Calculated properties

## RbYbO2 in R-3m
PBEsol results
remark: 4f levels left out
theoretical minimum vertical band gap: 3.803 eV

## Ti2Ru in P-3m1
PBEsol+SOC results
theoretical band gap Eg: 0.00 eV

## LaPtAs in I4_1md
HSE06 results
theoretical band gap Eg: 0.00 eV

## Cd8Pb in I4/mmm
HSE06 results
remark: doubtful
electronic DOS in a window of about ±0.2 eV centered on the Fermi energy: 0.269 states/eV per atom

## ordered NiGe0.5Si0.5 in P2_1
PBEsol results
electronic DOS in a window of about ±0.2 eV centered on the Fermi energy: 0.379 states/eV per atom

## SnBr2I2 in C2/c, at 0.5 GPa
MS1 results
theoretical band gap Eg: 2.38 eV

## CaS2 in Pa-3
vdW-DF-C09 results
me*: 1.69 m0

## VMnPt4Al2 in P4mm
PET-OMat-S (machine-learned potential) results
E_form: -0.70 eV atom⁻¹

## Nb3V in Cmcm, -1% axial strain in the [001] direction
LDA results
theoretical band gap Eg: 0.00 eV

## tetragonal perovskite KNbO3, biaxial ε∥ = +2%, (110) plane
HSE06 results
a-axis lattice constant: 3.973 angstrom
unit cell dimension c: 4.216 angstrom
volumetric mass density: 4.494 g/cm^3
⟨dNN⟩: 2.077 angstrom
smallest first-neighbour distance of niobium: 1.806 angstrom
maximum first-shell Nb–neighbour separation r_max: 2.410 angstrom
measured: unstrained KNbO3 (Amm2): density 4.59 g/cm³ (298 K); unstrained KNbO3 (tetragonal, P4mm): a = 3.997, c = 4.063 Å

## Ag2CdZrSSe3 in Amm2
r²SCAN results
E_form: -0.72 eV atom⁻¹

## InAu2Sb in P4/mmm
r²SCAN results
mean atomic volume: 23.0 A^3/atom

## Nb5Si3 in I4/mcm, uniaxial ε_[100] = +3%, ε⊥ = 0
PBEsol results
electronic DOS in a window of about ±0.4 eV centered on the Fermi energy: 0.447 states/eV per atom
energy difference ΔE with respect to the unstrained lattice: 16.72 meV atom⁻¹
stress along the uniaxial loading direction (positive for tension): 10.88 GPa

## LaTaO4 in Pbca, biaxial ε∥ = +1.2%, (001) plane
PBEsol results
theoretical band gap Eg: 2.64 eV

## Mn7Pb in Fm-3m, with the lattice vectors of Mn7Ge
r²SCAN results
remark: doubtful
magnetic moment: 3.21 Bohr magnetons per atom

## ordered Ta0.5Nb0.5W3 in P4/mmm
PET-MAD-S 1.6 (machine-learned potential) results
shear modulus (VRH average): 104.9 GPa
Hill-averaged Young's modulus: 269.2 GPa
elastic constant C11: 346.7 GPa
elastic constant C12: 134.5 GPa
elastic constant C13: 138.7 GPa
elastic constant C33: 342.7 GPa

## IrBi2 in C2/m
HSE06 results
mean atomic volume: 26.0 A^3/atom

## CaCuFeGe2 in I-4m2, -1.2% biaxial strain in the (001) plane
PBEsol results
remark: not the ground state
electronic DOS in a window of about ±0.2 eV centered on the Fermi energy: 0.713 states/eV per atom
spin polarization ratio near the Fermi energy: -29.75 %
largest single-site spin moment (m_max): 1.919 μ_B
energy difference ΔE with respect to the unstrained lattice: 1.658 meV atom⁻¹
average in-plane stress (tensile positive): -1.254 GPa

## ordered Hf0.5Ti0.5TaSi4 in P2
r²SCAN results
mean atomic volume: 14.7 A^3/atom

## K2PdH6 in Fm-3m
LDA results
bulk modulus: 21 GPa

## C4I2F6Te in C2/c
rVV10 results
remark: doubtful
reciprocal of the direction-averaged inverse hole effective mass: 4.015 m0

## C8H20Cl4Se2Sn in P2_1/c, at 2 GPa
r²SCAN+D3(BJ) results
me*: 1.98 m0

## BaB2HfO6 in R-3
PBEsol results
lowest optical phonon frequency at Γ (imaginary shown as negative): 74.06 1/cm
ε∞ (isotropic average): 3.440
static refractive index n(0) averaged over directions: 1.855
birefringence (ne − no): -0.151

## PbSnMgTe3 in C2/m, C2 order with 57% unlike pairs
HSE06 results
remark: doubtful: a label or description may not fit the structure that was computed
a-axis lattice constant: 7.682 angstrom
unit-cell edge length b: 13.29 angstrom
unit cell dimension c: 7.706 angstrom
cell angle beta (conventional cell): 109.2 °